Computed values

* CuIrAl4 (Pmmn), 2 + 2 superlattice: DFT-r2SCAN electronic density of states near the Fermi level (within about 0.4 eV) 0.388 states/eV per atom
* Pd$_{2}$AgAl (P4/mmm): DFT-r2SCAN electronic density of states near the Fermi level (within about 0.4 eV) 0.280 states/eV per atom
* Cs2MoI3Br3 (P3m1), 1 + 1 superlattice: MS-PBEl electronic density of states near the Fermi level (within about 0.4 eV) 0.399 states/eV per atom, spin polarisation near the Fermi level 85.26 %, largest atomic spin magnetic moment 1.811 μB
* YGaSiGe (P4/mmm), superlattice period 2 + 2: TM electronic density of states near the Fermi level (within about 0.4 eV) 0.416 states/eV per atom
* Cr$_{2}$FeGa (Immm): SOGGA electronic density of states near the Fermi level (within about 0.4 eV) 0.899 states/eV per atom
* CaCoRuSiGe (P4mm), superlattice period 1 + 1: HSE12s electronic density of states near the Fermi level (within about 0.4 eV) 0.372 states/eV per atom
* SrCaAu$_{2}$Zn$_{2}$ (P2$_{1}$/c), superlattice period 2 + 2: DFT-r2SCAN electronic density of states near the Fermi level (within about 0.4 eV) 0.500 states/eV per atom
* NbCu$_{2}$ (Fd$\bar{3}$m): DFT-PBEsol electronic density of states near the Fermi level (within about 0.4 eV) 1.194 states/eV per atom, spin polarisation near the Fermi level -12.25 %, largest atomic spin magnetic moment 0.481 μB
* NbNi (P4/mmm): SCAN electronic density of states near the Fermi level (within about 0.4 eV) 0.863 states/eV per atom
* CoNiIr4Si4 (P-3m1), 2 + 2 superlattice: DFT-PBEsol electronic density of states near the Fermi level (within about 0.4 eV) 0.359 states/eV per atom
* Ta$_{4}$V$_{2}$FeRu (P4/mmm), superlattice period 1 + 1: DFT-PBEsol electronic density of states near the Fermi level (within about 0.4 eV) 0.704 states/eV per atom, spin polarisation near the Fermi level 4.53 %, largest atomic spin magnetic moment 0.561 μB, magnetocrystalline anisotropy energy density (positive for an easy axis) -0.574 MJ/m³, orbital magnetic moment of the most magnetic element 0.023 μB
* Mn$_{10}$FeCo (Cmmm), superlattice period 1 + 1: DFT-PBEsol (remark: doubtful) electronic density of states near the Fermi level (within about 0.4 eV) 1.147 states/eV per atom, shear modulus (VRH average) 131.1 GPa, Young's modulus (Voigt–Reuss–Hill average) 324.4 GPa, largest atomic spin magnetic moment 1.687 μB, Poisson's ratio (Hill) 0.238, v$_{L}$ (polycrystal) 6.618 km/s
* Sr$_{2}$Mg$_{4}$CuAu (C2/m), superlattice period 2 + 2: DFT (LDA) electronic density of states near the Fermi level (within about 0.4 eV) 0.564 states/eV per atom
* NbWIr$_{6}$ (P$\bar{3}$m1), superlattice period 2 + 2: mTASK electronic density of states near the Fermi level (within about 0.4 eV) 0.439 states/eV per atom
* ZrTiPd$_{4}$ (Cmmm): vdW-DF-cx electronic density of states near the Fermi level (within about 0.4 eV) 0.620 states/eV per atom
* HfZrGa$_{2}$Sn$_{4}$ (Cmme), superlattice period 2 + 2: DFT-r2SCAN electronic density of states near the Fermi level (within about 0.4 eV) 0.567 states/eV per atom